DFT results

Al2 Mg1 N4 Si1 (#31); hybrid DFT (HSE06); cell volume per atom: 10.5 A^3/atom
S5 Ta1 Ti2 (#164); r2SCAN+rVV10; cell volume per atom: 18.1 A^3/atom